Calculated properties

- glassy ZrSiO4, reaction Zr-O + NH3 → Zr-NH2 + H-O of one molecule with one Zr-O bond, before the molecule arrives, at one 1.98 Å bond selected for its low-energy transition state, attacked Zr coordinated to 6 O, leaving O to 2 Zr at 103° to that bond: r²SCAN+rVV10 (remark: a learned potential made the glass) net Bader charge of the zirconium atom under attack 2.68 e, AIM charge on the departing oxygen atom -1.16 e